Simulation summary

Calculations on the band of the Ge-Cl stretch of Cl bonded to Ge (mixed with the motion of the slab's own bonds; one mode per cell) at the reacting site after the step SiH2Cl2(g) → SiH2Cl* + Cl* (at two bonded surface atoms (bare Ge and bare Ge)) on otherwise H-covered Si(110) (1.3 nm² cell) with GGA-PBEsol (remark: the product may have lower forms) yield a mean length of the bonds involved in the stretch of 2.207 Å.

With GGA-PBEsol, we obtain for the band of the O-H stretch of hydrogen-bonded OH bonded to Si (the highest in wavenumber of 3 such; one mode per cell) at the reacting site before the step O-H* + HfCl4 → O-HfCl3* + HCl on a-SiO2 (4.1 OH/nm²) (1.5 nm² cell) (remark: one small patch, and a learned potential made the glass) a mean length of the bonds involved in the stretch of 0.984 Å.

Calculations on the band of the symmetric C-H stretch of CH3 bonded to Si (2 modes per cell) at the reacting site after the step N-H* + SiMe3Cl → N-SiMe2Cl* + CH4 on β-Si3N4(0001) with surface densities of 6.0 nm⁻² for NH2 and 6.0 nm⁻² for NH (1.5 nm² cell) with rev-vdW-DF2 (remark: the product may have lower forms) yield a mean length of the bonds involved in the stretch of 1.103 Å.

Calculations on the band of the antisymmetric Si-C stretch of CH3 bonded to Si (mixed with the rock of CH3 bonded to Si; 2 modes per cell) at the reacting site after the step O-H* + SiMe3Cl → O-SiMe3* + HCl on hydroxylated α-Al2O3(0001), with 15.3 bridging OH per nm² (1.4 nm² cell) with GGA-PBEsol (remark: the product may have lower forms) yield a mean length of the bonds involved in the stretch of 1.884 Å.

With GGA-PBEsol, we obtain for the band of the symmetric C-H stretch of CH3 bonded to C (one mode per cell) at the reacting site after the step O-H* + ZnEt2 → O-ZnEt* + C2H6 on hydroxylated (-111) surface of monoclinic HfO2 with 2.3 terminal OH/nm² and 2.3 bridging OH/nm² (1.3 nm² cell) (remark: the product may have lower forms) a mean length of the bonds involved in the stretch of 1.107 Å.